We ran vdW-DF-cx on trigonal Al6C5NTi12 (P-31m) (remark: doubtful: it includes the strain energy of another functional's geometry) and found that its excess enthalpy over a mechanical mixture of P63/mmc Ti2AlN and P63/mmc Ti2AlC is -6.174 meV per atom.